DFT results

crystal	symmetry	case	functional	lowest optical phonon at the zone centre (negative if imaginary) [cm⁻¹]
tetragonal InGaPAs	P$\bar{4}$m2	biaxial ε$_{∥}$ = -2.4%, (110) plane	GFN1-xTB (tight binding)	31.70
trigonal LiCAF (LiCaAlF$_{6}$)	P312	-	PW91	121.5
tetragonal Hf$_{2}$AgCd	P4mm	-	GGA-PBE	81.22
SiGe	R-3m	+1% uniaxial strain along [11-20]	GGA-PBEsol	71.95